Q: What does HSE06 ΔSCF on r2SCAN+rVV10 geometries give for a surface Al atom (bonded to 3 O, and to C of the adsorbate; 0.4 Å above the adsorbate-free surface's top heavy atom; one of 3 alike) beside intact adsorbed AlMe3 on pristine α-Al2O3(0001) (surface coverage 0.73 nm⁻²) (remark: its lab check passed, but had no case like this; its calibration, in a metal, may not carry over; at best metastable, as a reacted form is lower)?
A: The core-level Al 2p3/2 binding energy (from the vacuum level of the adsorbate-free surface, calibrated to one measured line) is 78.84 eV.

Task: estimate the PBEsol ΔSCF on r2SCAN+rVV10 geometries result for a surface Al atom (bonded to 6 Ni and 2 Al, and to N of the adsorbate; 0.2 Å above the adsorbate-free surface's top heavy atom; one of 2 alike) beside reacted SiH(NMe2)3 (split into C6H18N3Si (on Al and Ni) and H (on Ni)) on bare, unpassivated (110) NiAl (surface coverage 1.08 nm⁻²) (remark: its lab check passed, but had no case like this; its calibration, in a metal, may not carry over; other products may be lower).
Answer: core-level Al 2p3/2 binding energy (from the Fermi level, calibrated to one measured line) 72.87 eV

Q: What does r2SCAN ΔSCF on r2SCAN+rVV10 geometries give for an Al atom (in C4H10AlO; bonded to O and C, and to 2 Rh of the surface) of reacted AlMe2(OiPr) (split into C4H10AlO (on Rh) and CH3 (on Rh)) on bare Rh(111) slab (surface coverage 1.01 nm⁻²) (remark: its lab check passed, but had no case like this; its calibration, in a metal, may not carry over; other products may be lower)?
A: The core-level Al 2p3/2 binding energy (from the Fermi level, calibrated to one measured line) is 72.34 eV.

Q: What does PBEsol ΔSCF on r2SCAN+rVV10 geometries give for an Al atom (in C2H6Al; bonded to 2 C, and to 2 Si of the surface) of reacted AlMe3 (split into C2H6Al (on Si) and CH3 (on Si)) on bare Si(100), with buckled dimers (p(2×2)) (coverage 0.85 per nm²) (remark: its lab check passed, but had no case like this; its calibration, in a metal, may not carry over; other products may be lower)?
A: The core-level Al 2p3/2 binding energy (from the vacuum level of the adsorbate-free surface, calibrated to one measured line) is 77.27 eV.

Q: What does r2SCAN ΔSCF on r2SCAN+rVV10 geometries give for an Al atom (in C4H10Al; bonded to 2 C, and to 2 O of the surface) of the adsorbed product of the step O-H* + AlEt3 → O-AlEt2* + C2H6 on hydroxylated monoclinic HfO2(-111), with 2.3 terminal OH and 2.3 bridging OH per nm² (coverage 0.76 per nm²) (remark: its lab check passed, but had no case like this; its calibration, in a metal, may not carry over; the product may have lower forms)?
A: The core-level Al 2p3/2 binding energy (from the vacuum level of the adsorbate-free surface, calibrated to one measured line) is 77.76 eV.

Q: What does HSE06 ΔSCF on r2SCAN+rVV10 geometries give for a surface Al atom (bonded to 3 N, and to C of the adsorbate; 0.2 Å above the adsorbate-free surface's top heavy atom) beside reacted SiMe3(NMe2) (split into C4H12NSi (on Al and N) and CH3 (on Al)) on bare, unpassivated (10-10) AlN (surface coverage 1.08 nm⁻²) (remark: its lab check passed, but had no case like this; its calibration, in a metal, may not carry over; other products may be lower)?
A: The core-level Al 2p3/2 binding energy (from the vacuum level of the adsorbate-free surface, calibrated to one measured line) is 77.87 eV.

Q: What does r2SCAN ΔSCF on r2SCAN+rVV10 geometries give for a surface Al atom (bonded to 6 Ru and 4 Al, and to Si of the adsorbate; 0.1 Å above the adsorbate-free surface's top heavy atom) beside intact adsorbed SiI4 on bare, unpassivated (110) RuAl (surface coverage 1.00 nm⁻²) (remark: its lab check passed, but had no case like this; its calibration, in a metal, may not carry over; at best metastable, as a reacted form is lower)?
A: The core-level Al 2p3/2 binding energy (from the Fermi level, calibrated to one measured line) is 71.89 eV.

Q: What does r2SCAN ΔSCF on r2SCAN+rVV10 geometries give for an Al atom (in C2H6Al; bonded to 2 C, and to 2 O of the surface) of the adsorbed product of the step O-H* + AlMe3 → O-AlMe2* + CH4 on a-InGaZnO4 functionalized with OH at 6.9 groups/nm² (surface coverage 0.86 nm⁻²) (remark: its lab check passed, but had no case like this; one small patch, and a learned potential made the glass; the surface is metastable, as it has a lower form; its calibration, in a metal, may not carry over; the product may have lower forms)?
A: The core-level Al 2p3/2 binding energy (from the vacuum level of the adsorbate-free surface, calibrated to one measured line) is 77.50 eV.

Task: estimate the RPBE ΔSCF on r2SCAN+rVV10 geometries result for a surface Al atom (bonded to 9 Al, and to Al of the adsorbate; 0.1 Å above the adsorbate-free surface's top heavy atom) beside intact adsorbed AlCl3 on bare Al(111) slab (surface coverage 0.91 nm⁻²) (remark: its lab check passed, but had no case like this).
Answer: core-level Al 2p3/2 binding energy (from the Fermi level, calibrated to one measured line) 72.47 eV and core-level Al 2p3/2 binding-energy shift (relative to the substrate's own line) -0.17 eV

Q: What does PBEsol ΔSCF on r2SCAN+rVV10 geometries give for an Al atom (bonded to 2 C and Cl, and to O of the surface) of intact adsorbed AlMe2Cl on CH3-terminated α-cristobalite SiO2(101) (4.9 Si-CH3/nm²) (surface coverage 0.61 nm⁻²) (remark: its lab check passed, but had no case like this; its calibration, in a metal, may not carry over)?
A: The core-level Al 2p3/2 binding energy (from the vacuum level of the adsorbate-free surface, calibrated to one measured line) is 78.29 eV.

Q: What does PBEsol ΔSCF on r2SCAN+rVV10 geometries give for an Al atom (in C4H10Al; bonded to 2 C, and to Ge of the surface) of reacted AlEt3 (split into C4H10Al (on Ge) and C2H5 (on Si)) on uncovered (100) face of Si0.5Ge0.5, reconstructed into asymmetric dimers with primitive (2×2) periodicity (surface coverage 0.82 nm⁻²) (remark: its lab check passed, but had no case like this; one random arrangement of the alloy; its calibration, in a metal, may not carry over; other products may be lower)?
A: The core-level Al 2p3/2 binding energy (from the vacuum level of the adsorbate-free surface, calibrated to one measured line) is 77.88 eV.

Q: What does r2SCAN ΔSCF on r2SCAN+rVV10 geometries give for an Al atom (bonded to 3 N, and to 3 Ru of the surface) of intact adsorbed Al(NMe2)3 on bare Ru(0001) slab (surface coverage 0.99 nm⁻²) (remark: its lab check passed, but had no case like this; its calibration, in a metal, may not carry over)?
A: The core-level Al 2p3/2 binding energy (from the Fermi level, calibrated to one measured line) is 73.37 eV.